Calculated properties

Q: What does r2SCAN give for W at the Σ5 symmetric tilt grain boundary on the (310) plane with [001] tilt axis in fcc Rh (solute on the Rh site 1.8 Å away from the interface plane, boundary area of 0.91 nm² per solute atom) (remark: this method missed its lab check)?
A: The ΔE_seg (bulk Rh substitutional reference, negative = exothermic segregation) is 0.10 eV.